First-principles data

hexagonal Li₃P [P6₃/mmc]
functional: DFT (PBE)
hole mass (harmonic mean over directions): 0.646 m_e

ZnMgO₂ [P-4m2], (100) biaxial strain, ε_∥ = +2%, ε_⊥ = 0
functional: DFT (PBEsol)
hole mass (harmonic mean over directions): 0.775 m_e
energy relative to the unstrained cell: 7.317 meV/atom
mean in-plane stress, positive in tension: 5.598 GPa

B1 ZnO, external pressure of 12 GPa
functional: DFT (PBEsol)
remark: doubtful
hole mass (harmonic mean over directions): 0.735 m_e
observed: ZnO (wurtzite, P63mc) at ambient pressure: hole mass 0.59 m_e

zinc-blende ZnS
functional: PBE+D3
hole mass (harmonic mean over directions): 0.380 m_e
observed: hole mass 0.59 m_e (zincblende, 300 K)